DFT results

Sr-doped polar orthorhombic Hf0.5Zr0.5O2 (Pca2₁) with Sr on 3.12% of cation sites and charge-compensating vacancies on 1.56% of O sites, clamped to the polar phase's (111) plane at -1% biaxial strain, in its own lowest orientation, one quasi-random Zr16Hf15SrO63 cell by r²SCAN+rVV10 -> mean Bader charge of Sr 1.59 e, mean Bader charge of Hf 2.72 e, mean Bader charge of Zr 2.68 e, mean Bader charge of O -1.35 e